First-principles data

Calculations on the electron-attachment-induced fragmentation of vapor-phase CHI into CI⁻ and neutral H with B2GP-PLYP-D3(BJ)//ωB97X-D3(BJ) (remark: not checked against measurements; a ground state's spin is unsure) yield a thermochemical threshold Eth(0 K) of 1.66 eV. With a collision-limit estimate on r²SCAN-D4//PBE0-D3(BJ), we obtain for the gas-phase reaction PtI2 → PtI + I (remark: not checked against measurements; spin-orbit coupling is treated only roughly; the program warned about an electronic state) an upper limit of log10 k∞ (k∞ in s⁻¹) at 200 °C of -13.0, an upper limit of log10 k∞ (k∞ in s⁻¹) at 300 °C of -7.8 and an upper limit of log10 k∞ (k∞ in s⁻¹) at 400 °C of -4.1. Calculations on the Pt_Al defect in CuAl2 (copper dialuminide) (I4/mcm) with PBEsol on r²SCAN geometries (remark: not checked against measurements) yield a heat of solution of platinum (references: bulk Pt and bulk Al) of -0.74 eV. With transition-state theory on optB88-vdW//r²SCAN+rVV10, we obtain for MoO2Cl2 adsorbed on a full inhibitor layer of hexamethyldisilazane (bound by SiMe3(NHSiMe3) + H* → SiC3H9* + SiC3H11N; 2.8 per nm²) on amorphous SiO2 film surface with an areal OH density of 4.1/nm² (simulation cell cross-section 1.45 nm²) (remark: not checked against measurements; one patch of a glass that a learned potential made; the slab has a lower form; with estimated vibrations) a log10 of the first-order rate constant for molecular desorption in s⁻¹ at 250 °C of 12.6.